Calculated properties

Q: What does DFT-r2SCAN give for Ti6O in C2/m?
A: The density of states N(E) averaged over approximately E_F ± 0.4 eV is 0.802 states/eV per atom.

Task: estimate the DFT (LDA) result for the Ge_P defect in orthorhombic CsGaP in No. 71 (1 in 10).
Answer: density of states N(E) averaged over approximately E_F ± 0.4 eV 0.263 states/eV per atom

Q: What does DFT-PBEsol give for the neutral V_Al defect in rhombohedral Ag2CuAl2 in No. 166 (35-atom cell)?
A: The density of states N(E) averaged over approximately E_F ± 0.4 eV is 0.324 states/eV per atom.

Q: What does r²SCAN+SOC give for the neutral V_N defect (site 4 of 5) in trigonal Hf2Nb4CN5 in No. 156 (48-atom cell)?
A: The density of states N(E) averaged over approximately E_F ± 0.4 eV is 0.359 states/eV per atom.

Task: estimate the DFT-PBEsol result for a neutral Mo vacancy in Nb2MoN3 in P-6m2 (48-atom cell).
Answer: density of states N(E) averaged over approximately E_F ± 0.4 eV 0.333 states/eV per atom

Task: estimate the DFT-HSE06 result for the W_Ti defect (site 1 of 2) in rhombohedral ordered TiTa0.25Nb0.75Ru2 in No. 166 (8.33% W).
Answer: density of states N(E) averaged over approximately E_F ± 0.4 eV 0.325 states/eV per atom

Task: estimate the DFT-PBEsol result for tetragonal Hf2ZrCo3 in No. 123.
Answer: density of states N(E) averaged over approximately E_F ± 0.4 eV 0.954 states/eV per atom, spin polarisation of the electronic states near the Fermi level -4.07 % and largest local magnetic moment (spin contribution) 0.828 Bohr magnetons

Task: estimate the DFT-PBEsol result for orthorhombic MgHfPt2Bi2 in No. 43.
Answer: density of states N(E) averaged over approximately E_F ± 0.4 eV 0.147 states/eV per atom

Task: estimate the DFT-PBEsol result for the Hf_Ta defect (site 1 of 3) in trigonal ordered Ta0.75Nb1.25C in No. 156 (1 in 12).
Answer: density of states N(E) averaged over approximately E_F ± 0.4 eV 0.449 states/eV per atom

Q: What does AM05 give for monoclinic Ti2Se3 in No. 11 (remark: doubtful: the average over energy may be far from the value at the Fermi level itself, and can even change the other way)?
A: The density of states N(E) averaged over approximately E_F ± 0.4 eV is 0.714 states/eV per atom.

Q: What does DFT-HSE06 give for the Al_Pt defect in Cr3Si-type Nb3Pt (1 in 8)?
A: The density of states N(E) averaged over approximately E_F ± 0.4 eV is 0.691 states/eV per atom.

Task: estimate the DFT (LDA) result for the neutral O_i defect in tetragonal Zr2Co2Al in No. 127 (30-atom cell).
Answer: density of states N(E) averaged over approximately E_F ± 0.4 eV 0.840 states/eV per atom

Task: estimate the DFT-PBEsol result for Sn substituting for Si in Ba5Ga5Si in P-6m2 (1 in 4) (remark: doubtful).
Answer: density of states N(E) averaged over approximately E_F ± 0.4 eV 0.418 states/eV per atom

Q: What does DFT-r2SCAN give for tetragonal Hf2Ge in No. 140?
A: The density of states N(E) averaged over approximately E_F ± 0.4 eV is 0.379 states/eV per atom.

Q: What does DFT-PBEsol give for Zr3Ti2NbN6 in P3m1?
A: The density of states N(E) averaged over approximately E_F ± 0.4 eV is 0.382 states/eV per atom.

Task: estimate the DFT-PBEsol result for a neutral Pd vacancy (site 1 of 5) in ZrPd14Au in P4/mmm (32-atom cell).
Answer: density of states N(E) averaged over approximately E_F ± 0.4 eV 1.161 states/eV per atom